We ran r2SCAN on rhodium at the sigma-3 (110) CSL twist boundary of body-centred cubic Mo (substitutional at the most open Mo site, one solute per 0.84 nm²) (remark: this method missed its lab check) and found that its segregation energy from substitutional solution in bulk molybdenum (negative when the solute is bound) is -0.43 eV.